Calculated properties

Calculations on a cobalt interstitial defect in In<sub>3</sub>AlAs<sub>4</sub> (indium aluminum arsenide) [P-43m] (an ordered alloy) with r2SCAN+rVV10 (remark: a lower state may be missing) yield an unpaired electron count at charge +2 of 3, an unpaired electron count at charge +1 of 2, a Co local moment for q = +2 (PAW sphere) of 2.25 μ_B and a Co local moment for q = +1 (PAW sphere) of 1.84 μ_B.

Calculations on a rhenium atom occupying a hafnium lattice site in ferroelectric orthorhombic HfO<sub>2</sub> with DFT-r2SCAN (remark: the spin is unsure) yield an unpaired electron count at charge +3 of 0.0, an unpaired electron count at charge +2 of 1, an unpaired electron count at charge +1 of 2, an unpaired electron count at charge 0 of 3, an unpaired electron count at charge -1 of 2 and an unpaired electron count at charge -2 of 1.

Calculations on a sodium interstitial defect in tetragonal ZrO<sub>2</sub> with DFT-r2SCAN (remark: a lower state may be missing) yield an unpaired electron count at charge +1 of 0.0 and an unpaired electron count at charge 0 of 1.

Calculations on interstitial O in CaF2 [Fm-3m] with DFT-r2SCAN (remark: the spin is unsure; a lower state may be missing; the guest may have taken a host atom's site) yield an unpaired electron count at charge -1 of 1, an unpaired electron count at charge -2 of 0.0 and an O local moment for q = -1 (PAW sphere) of 0.67 μ_B.

With DFT-r2SCAN, we obtain for a sulfur substitutional in Si an unpaired electron count at charge +2 of 0.0, an unpaired electron count at charge +1 of 1, an unpaired electron count at charge 0 of 0.0 and a S local moment for q = +1 (PAW sphere) of 0.07 μ_B.

With DFT-r2SCAN, we obtain for a copper interstitial defect in MgAl<sub>2</sub>O<sub>4</sub> spinel (remark: the spin is unsure; a lower state may be missing) an unpaired electron count at charge +3 of 2, an unpaired electron count at charge +2 of 1, an unpaired electron count at charge +1 of 0.0, an unpaired electron count at charge 0 of 1 and an unpaired electron count at charge -1 of 0.0.

With r2SCAN+rVV10, we obtain for a chlorine atom occupying a nitrogen lattice site in hexagonal BN an unpaired electron count at charge +2 of 0.0, an unpaired electron count at charge +1 of 1, an unpaired electron count at charge 0 of 0.0, an unpaired electron count at charge -2 of 0.0 and a Cl local moment for q = +1 (PAW sphere) of 0.07 μ_B.

With DFT-r2SCAN, we obtain for a silver atom occupying a germanium lattice site in GeSi<sub>3</sub> [P-4m2] (an ordered alloy) (remark: the spin is unsure) an unpaired electron count at charge 0 of 1 and an Ag local moment for q = 0 (PAW sphere) of 0.10 μ_B.

With DFT-r2SCAN, we obtain for a carbon atom occupying a nitrogen lattice site in Al<sub>7</sub>BN<sub>8</sub> [Cm] (an ordered alloy, on the 2a site with 1 B + 3 Al neighbours at a mean 1.83 Å) an unpaired electron count at charge +3 of 0.0, an unpaired electron count at charge +2 of 1, an unpaired electron count at charge 0 of 1, an unpaired electron count at charge -1 of 0.0, a C local moment for q = +2 (PAW sphere) of 0.32 μ_B and a C local moment for q = 0 (PAW sphere) of 0.34 μ_B.

With DFT-r2SCAN, we obtain for interstitial Ni in wurtzite ZnO [P63mc] (remark: a lower state may be missing) an unpaired electron count at charge +2 of 2, an unpaired electron count at charge +1 of 1, an unpaired electron count at charge 0 of 0.0, a Ni local moment for q = +2 (PAW sphere) of 1.57 μ_B and a Ni local moment for q = +1 (PAW sphere) of 0.88 μ_B.

Calculations on a manganese atom occupying an yttrium lattice site in YAl<sub>3</sub>N<sub>4</sub> (yttrium aluminum nitride) [Cm] (an ordered alloy) with DFT-r2SCAN yield an unpaired electron count at charge +2 of 2, an unpaired electron count at charge +1 of 3, an unpaired electron count at charge 0 of 4, an unpaired electron count at charge -1 of 5, a Mn local moment for q = +2 (PAW sphere) of 1.97 μ_B and a Mn local moment for q = +1 (PAW sphere) of 2.82 μ_B.

With DFT-r2SCAN, we obtain for Be on Si's site in Si2ON2 [Cmc21] (remark: the spin is unsure) an unpaired electron count at charge 0 of 2, an unpaired electron count at charge -1 of 1, an unpaired electron count at charge -2 of 0.0 and a Be local moment for q = 0 (PAW sphere) of -0.03 μ_B.

Calculations on a carbon atom occupying a hafnium lattice site in HfZrO<sub>4</sub> (hafnium zirconium oxide) [P2<sub>1</sub>] (an ordered alloy) with DFT-r2SCAN yield an unpaired electron count at charge -4 of 0.0, a C local moment for q = +3 (PAW sphere) of 0.00 μ_B and a C local moment for q = -3 (PAW sphere) of 0.33 μ_B.

Calculations on P on Ta's site in Ta3N5 [Cmcm] (on the 8f site with 6 N neighbours at a mean 2.09 Å) with DFT-r2SCAN yield an unpaired electron count at charge +4 of 0.0, an unpaired electron count at charge +3 of 1, an unpaired electron count at charge +2 of 0.0 and an unpaired electron count at charge 0 of 0.0.

Calculations on a phosphorus interstitial defect in gamma-InSe with r2SCAN+rVV10 (remark: the spin is unsure; a lower state may be missing) yield an unpaired electron count at charge +1 of 0.0, an unpaired electron count at charge 0 of 1, an unpaired electron count at charge -1 of 0.0 and a P local moment for q = 0 (PAW sphere) of 0.30 μ_B.

Calculations on a molybdenum interstitial defect in cubic BAs with DFT-r2SCAN (remark: the spin is unsure; a lower state may be missing) yield an unpaired electron count at charge +2 of 0.0, an unpaired electron count at charge +1 of 1, an unpaired electron count at charge 0 of 0.0 and a Mo local moment for q = +1 (PAW sphere) of 0.37 μ_B.